| compound | symmetry | theory | mass density [g/cc] | ⟨dNN⟩ [angstrom] | cell parameter a [angstrom] | c [angstrom] | average distance from the Sn site to its 6 nearest neighbors [angstrom] |
|---|---|---|---|---|---|---|---|
| SnMoS4 | P-6m2 | PBE+D3(BJ) | 4.892 | 2.500 | 3.366 | 11.86 | 2.545 |